Formula & System & Theory & Remark & Nuclear quadrupole coupling constant C_Q of ¹⁷O [MHz] & Quadrupolar asymmetry parameter η$_Q$ \\
\hline
a-InGaZnO$_4$ obtained at a quenching rate of 270 K ps⁻¹ & O atom (bonded to 3 In and 1 Ga; 3.98 Å from the defect) at an O vacancy (charge +2; the missing O was bonded to 2 In and 2 Zn; nearest metals In at 2.2 Å, In at 2.4 Å, Zn at 2.7 Å, Zn at 2.9 Å and Zn at 3.1 Å) & r2SCAN meta-GGA & such values missed their lab check; a learned potential made the glass & 2.50 & 0.67 \\